Computed values

clinopyroxene NaCrGe₂O₆; HSE06; calculated band gap 4.48 eV
Rb₂Na₄Co₂O₅ (space group P4₂/mnm, no. 136); r2SCAN+U; bulk modulus 47 GPa
Ba₂Ni₇F₁₈ (space group P1̄, no. 2); r2SCAN+U; other spins edge below the valence band top 0.06 eV; other spins edge above the conduction band bottom 0.27 eV
FeCuZn₆ (space group P4/mmm, no. 123); r2SCAN; mean Bader basin volume (Fe) 12.9 Å³; mean Bader basin volume (Cu) 13.1 Å³; mean Bader basin volume (Zn) 13.2 Å³
Cs2TlPaBr8 (space group P2/m); r2SCAN+rVV10; nearest neighbours (Pa–Br) 2.70 Å; nearest neighbours (Tl–Br) 3.12 Å; nearest neighbours (Cs–Br) 3.42 Å
Ca₃Ir₄Sn₄ (space group I4̄3m, no. 217); r2SCAN; reflectance (450 nm) 38 %; reflectance (550 nm) 44 %; reflectance (633 nm) 39 %; reflectance (650 nm) 40 %
La₄PtN₂Te₂ (space group C2/m, no. 12); r2SCAN+rVV10; shear modulus 28.7 GPa; Young's modulus 74.2 GPa; Poisson ratio 0.29; density 7.20 g/cm³; hydrostatic bulk modulus 59.0 GPa; universal anisotropy index 0.19
Ba11Cd6Sb12 (space group C2/m); r2SCAN+rVV10; distance to the next valence band 0.07 eV